- Ag9 Ca2 Mg3 (C222, orthorhombic): r²SCAN magnetization M 0.0 μB per atom